At the r2SCAN + T-matrix and Boltzmann transport level, a Ru-for-Ga substitution (RuGa) in wurtzite gallium(III) nitride [No. 186] (direction-averaged, q = +1, n_def = 1e20 cm⁻³, carrier-phonon scattering not included) (remark: this method missed its lab check on dopants that give free carriers) shows a lattice thermal conductivity κ_L at 300 K in the mass-only approximation for defect scattering of 193 W m-1 K-1.
According to HSE06 (partly with r2SCAN force constants) + T-matrix and Boltzmann transport, an Y-for-Si substitution (YSi) in 4H-silicon carbide (4H, Si(k) site, q = -1, free-carrier scattering neglected, directionally averaged) (remark: the same calculation in r2SCAN missed its lab check on dopants that give free carriers; the defect's scattering is probably a little low; from a small supercell, whose images affect the defect strongly) has a lattice thermal conductivity at 300 K for a defect concentration of 1 × 10¹⁷ cm⁻³ of 465 W m-1 K-1, a phonon heat conductivity for 1 × 10¹⁸ defects per cubic centimetre at 300 K of 427 W m-1 K-1, a lattice heat conductivity for 1 × 10¹⁹ defects per cubic centimeter at 300 K of 325 W m-1 K-1 and a lattice heat conductivity for 1 × 10²⁰ defects per cubic centimetre at 300 K of 163 W m-1 K-1.
At the HSE06 (partly with r2SCAN force constants) + T-matrix and Boltzmann transport level, a B-for-N substitution (BN) in β-silicon nitride [No. 176] (threefold-axis N site (2c), charge state 0, off-site B configuration, defect density 1 × 10^20 cm^-3, isotropic average) (remark: the same calculation in r2SCAN missed its lab check; this method makes the pure crystal's conductivity far too high) shows a κ_L (300 K, boundary MFP 20 nm) of 19.9 W m-1 K-1, a κ_L (300 K, boundary MFP 100 nm) of 43.5 W m-1 K-1 and a κ_L (300 K, boundary MFP 1000 nm) of 86.9 W m-1 K-1.
At the PBEsol (partly with r2SCAN force constants) + T-matrix and Boltzmann transport level, a Fe-for-B substitution (FeB) in c-boron nitride (defect conc. 1E20/cm³, zero charge, 5 unpaired e⁻) (remark: the same calculation in r2SCAN missed its lab check; leaves out scattering by the defect's spin or reorientation) shows a lattice thermal conductivity κ_L at 300 K in the mass-only approximation for defect scattering of 390 W m-1 K-1 and a LTC at 300 K with the defect modelled solely by changes in interatomic force constants of 465 W m-1 K-1.
At the r2SCAN + T-matrix and Boltzmann transport level, interstitial Zn in alpha-Al2O3 [R-3c] (charge +2, no free-carrier scattering, 1e20 defects/cm³, averaged over directions) (remark: this method missed its lab check on dopants that give free carriers; the defect's scattering is probably a little low) shows a phonon thermal conductivity at 300 K including only the defect's force-constant perturbation and not its mass of 31.2 W m-1 K-1.
According to r2SCAN + T-matrix and Boltzmann transport, a C-for-As substitution (CAs) in zinc-blende gallium(III) arsenide (q = -1, defect density 1×10²⁰ cm⁻³, without phonon-carrier scattering) (remark: this method missed its lab check on dopants that give free carriers; the defect's scattering is probably a little low) has a κ_L (300 K, boundary MFP 20 nm) of 5.56 W m-1 K-1, a κ_L (300 K, boundary MFP 100 nm) of 11.4 W m-1 K-1 and a κ_L (300 K, boundary MFP 1000 nm) of 21.2 W m-1 K-1.
At the r2SCAN + T-matrix and Boltzmann transport level, a Cr-for-Zn substitution (CrZn) in indium gallium zinc oxide [No. 160] (orientationally averaged, ordered configuration, +2 charge state with 2 unpaired electrons, without scattering by free carriers) (remark: this method missed its lab check on dopants that give free carriers; the defect's scattering is probably a little low; leaves out scattering by the defect's spin or reorientation; the real, disordered material conducts heat much less well) shows a lattice thermal conductivity at 300 K for a defect concentration of 1 × 10¹⁷ cm⁻³ of 24.8 W m-1 K-1, a phonon heat conductivity for 1 × 10¹⁸ defects per cubic centimetre at 300 K of 24.7 W m-1 K-1, a lattice heat conductivity for 1 × 10¹⁹ defects per cubic centimeter at 300 K of 24.2 W m-1 K-1, a lattice heat conductivity for 1 × 10²⁰ defects per cubic centimetre at 300 K of 21.0 W m-1 K-1 and a κ_ph (T = 300 K, n_def = 1 × 10²¹ cm⁻³) of 13.1 W m-1 K-1.
At the PBEsol (partly with r2SCAN force constants) + T-matrix and Boltzmann transport level, O on Ge's site in diamond-cubic Ge [Fd-3m] (charge -1, 1 unpaired electron, O relaxed off the site, like an interstitial beside a vacancy, no free-carrier scattering, 1e20 defects/cm³) (remark: the same calculation in r2SCAN missed its lab check on dopants that give free carriers; leaves out scattering by the defect's spin or reorientation; from a small supercell, whose images affect the defect strongly; the host's gap nearly or wholly closes in this functional; rough, as an atom is too loosely held to be harmonic; the force constants are rough; sensitive to a small gap between the defect's levels) shows a lattice thermal conductivity κ_L at 300 K in the mass-only approximation for defect scattering of 44.5 W m-1 K-1 and a LTC at 300 K with the defect modelled solely by changes in interatomic force constants of 16.2 W m-1 K-1.
At the r2SCAN + T-matrix and Boltzmann transport level, Cl on C's site in C [Fd-3m] (charge -1, 2 unpaired electrons, no free-carrier scattering) (remark: this method missed its lab check on dopants that give free carriers; leaves out scattering by the defect's spin or reorientation; rough, as it's largely extrapolated to long waves) shows a κ_ph (T = 300 K, n_def = 1 × 10²¹ cm⁻³) of 206 W m-1 K-1.
According to r2SCAN + T-matrix and Boltzmann transport, Nb on In's site in zinc-blende InP [F-43m] (neutral, 2 unpaired electrons, 1e20 defects/cm³) (remark: this method missed its lab check; leaves out scattering by the defect's spin or reorientation) has a lattice thermal conductivity κ_L at 300 K in the mass-only approximation for defect scattering of 56.8 W m-1 K-1 and a LTC at 300 K with the defect modelled solely by changes in interatomic force constants of 43.8 W m-1 K-1.
According to HSE06 (partly with r2SCAN force constants) + T-matrix and Boltzmann transport, the H interstitial (H_{i}) in wurtzite zinc(II) oxide [No. 186] (direction-averaged, q = +1, n_def = 1e20 cm⁻³, carrier-phonon scattering not included) (remark: the same calculation in r2SCAN missed its lab check on dopants that give free carriers; the defect's scattering is probably a little low; rough, as an atom is too loosely held to be harmonic) has a phonon thermal conductivity at 300 K including only the defect's force-constant perturbation and not its mass of 31.6 W m-1 K-1.
According to PBEsol (partly with r2SCAN force constants) + T-matrix and Boltzmann transport, Ga on Al's site in zinc-blende AlAs [F-43m] (neutral, 1e20 defects/cm³) (remark: the same calculation in r2SCAN missed its lab check) has a lattice thermal conductivity κ_L at 300 K in the mass-only approximation for defect scattering of 51.3 W m-1 K-1 and a LTC at 300 K with the defect modelled solely by changes in interatomic force constants of 69.3 W m-1 K-1.
According to HSE06 (partly with r2SCAN force constants) + T-matrix and Boltzmann transport, a La-for-Hf substitution (LaHf) in monoclinic hafnia [No. 14] (-1 charge state, excluding phonon scattering by free carriers, isotropic average) (remark: the same calculation in r2SCAN missed its lab check on dopants that give free carriers; the defect's scattering is probably a little low; the host's anharmonic force constants fit less well than usual) has a lattice thermal conductivity at 300 K for a defect concentration of 1 × 10¹⁷ cm⁻³ of 13.1 W m-1 K-1, a phonon heat conductivity for 1 × 10¹⁸ defects per cubic centimetre at 300 K of 13.0 W m-1 K-1, a lattice heat conductivity for 1 × 10¹⁹ defects per cubic centimeter at 300 K of 12.8 W m-1 K-1, a lattice heat conductivity for 1 × 10²⁰ defects per cubic centimetre at 300 K of 10.9 W m-1 K-1 and a κ_ph (T = 300 K, n_def = 1 × 10²¹ cm⁻³) of 6.06 W m-1 K-1.
At the r2SCAN + T-matrix and Boltzmann transport level, a Ga-for-Ge substitution (GaGe) in zinc-blende GeSi (ordered host, 1×10²⁰ defects per cm³ in charge state -1, excluding free-carrier scattering) (remark: this method missed its lab check on dopants that give free carriers; the real, disordered material conducts heat much less well) shows a lattice thermal conductivity κ_L at 300 K in the mass-only approximation for defect scattering of 127 W m-1 K-1 and a LTC at 300 K with the defect modelled solely by changes in interatomic force constants of 113 W m-1 K-1.
According to PBEsol (partly with r2SCAN force constants) + T-matrix and Boltzmann transport, In on Zr's site in monoclinic ZrO2 [P21/c] (charge -1, no free-carrier scattering, 1e20 defects/cm³, averaged over directions) (remark: the same calculation in r2SCAN missed its lab check on dopants that give free carriers; the host's anharmonic force constants fit less well than usual) has a lattice thermal conductivity κ_L at 300 K in the mass-only approximation for defect scattering of 10.7 W m-1 K-1.
According to PBEsol (partly with r2SCAN force constants) + T-matrix and Boltzmann transport, a P-for-Sb substitution (PSb) in zinc-blende gallium antimonide (neutral, defect concentration 1 × 10²⁰ cm⁻³) (remark: the same calculation in r2SCAN missed its lab check; the host's gap nearly or wholly closes in this functional) has a κ_L (300 K, boundary MFP 20 nm) of 3.44 W m-1 K-1, a κ_L (300 K, boundary MFP 100 nm) of 7.05 W m-1 K-1 and a κ_L (300 K, boundary MFP 1000 nm) of 14.0 W m-1 K-1.
At the HSE06 (partly with r2SCAN force constants) + T-matrix and Boltzmann transport level, substitutional Se (SeSi) in diamond cubic silicon [No. 227] (+2 charge state, excluding phonon scattering by free carriers) (remark: the same calculation in r2SCAN missed its lab check on dopants that give free carriers; from a small supercell, whose images affect the defect strongly) shows a lattice thermal conductivity at 300 K for a defect concentration of 1 × 10¹⁷ cm⁻³ of 174 W m-1 K-1, a phonon heat conductivity for 1 × 10¹⁸ defects per cubic centimetre at 300 K of 171 W m-1 K-1, a lattice heat conductivity for 1 × 10¹⁹ defects per cubic centimeter at 300 K of 151 W m-1 K-1, a lattice heat conductivity for 1 × 10²⁰ defects per cubic centimetre at 300 K of 93.9 W m-1 K-1 and a κ_ph (T = 300 K, n_def = 1 × 10²¹ cm⁻³) of 37.9 W m-1 K-1.
At the PBEsol (partly with r2SCAN force constants) + T-matrix and Boltzmann transport level, a Cl-for-As substitution (ClAs) in zinc-blende indium(III) arsenide [No. 216] (q = +2, defect density 1×10²⁰ cm⁻³, without phonon-carrier scattering) (remark: the same calculation in r2SCAN missed its lab check on dopants that give free carriers; the defect's scattering is probably a little low; the host's gap nearly or wholly closes in this functional) shows a κ_L (300 K, boundary MFP 20 nm) of 2.43 W m-1 K-1, a κ_L (300 K, boundary MFP 100 nm) of 4.23 W m-1 K-1 and a κ_L (300 K, boundary MFP 1000 nm) of 6.89 W m-1 K-1.
At the r2SCAN + T-matrix and Boltzmann transport level, an Y-for-Ga substitution (YGa) in corundum-type gallium(III) oxide (neutral, defect concentration 1 × 10²⁰ cm⁻³) (remark: this method missed its lab check) shows a κ_L (⊥ c, 300 K) of 14.3 W m-1 K-1 and a c-axis lattice thermal conductivity κ_L at 300 K of 14.3 W m-1 K-1.
According to r2SCAN + T-matrix and Boltzmann transport, La on Ga's site in zinc-blende GaP [F-43m] (neutral) (remark: this method missed its lab check; rough, as an atom is too loosely held to be harmonic) has a lattice thermal conductivity at 300 K for a defect concentration of 1 × 10¹⁷ cm⁻³ of 103 W m-1 K-1, a phonon heat conductivity for 1 × 10¹⁸ defects per cubic centimetre at 300 K of 97.1 W m-1 K-1, a lattice heat conductivity for 1 × 10¹⁹ defects per cubic centimeter at 300 K of 68.1 W m-1 K-1, a lattice heat conductivity for 1 × 10²⁰ defects per cubic centimetre at 300 K of 27.9 W m-1 K-1 and a κ_ph (T = 300 K, n_def = 1 × 10²¹ cm⁻³) of 8.53 W m-1 K-1.
At the PBEsol (partly with r2SCAN force constants) + T-matrix and Boltzmann transport level, a Se-for-N substitution (SeN) in 2H-aluminum nitride (-1 charge state, excluding phonon scattering by free carriers, isotropic average) (remark: the same calculation in r2SCAN missed its lab check on dopants that give free carriers; the defect's scattering is probably a little low) shows a lattice thermal conductivity at 300 K for a defect concentration of 1 × 10¹⁷ cm⁻³ of 311 W m-1 K-1, a phonon heat conductivity for 1 × 10¹⁸ defects per cubic centimetre at 300 K of 298 W m-1 K-1, a lattice heat conductivity for 1 × 10¹⁹ defects per cubic centimeter at 300 K of 229 W m-1 K-1, a lattice heat conductivity for 1 × 10²⁰ defects per cubic centimetre at 300 K of 103 W m-1 K-1 and a κ_ph (T = 300 K, n_def = 1 × 10²¹ cm⁻³) of 32.7 W m-1 K-1.
According to r2SCAN + T-matrix and Boltzmann transport, a C-for-O substitution (CO) in bixbyite indium(III) oxide [No. 206] (q = +4, C relaxed into a vacancy–C_i-like complex, phonon–electron scattering omitted, n_def = 1 × 10^20 cm^-3) (remark: this method missed its lab check on dopants that give free carriers; the defect's scattering is probably a little low; the change in the bonds probably reaches beyond the atoms calculated; rough, as an atom is too loosely held to be harmonic) has a κ_L (300 K, boundary MFP 20 nm) of 2.90 W m-1 K-1, a κ_L (300 K, boundary MFP 100 nm) of 4.21 W m-1 K-1 and a κ_L (300 K, boundary MFP 1000 nm) of 6.58 W m-1 K-1.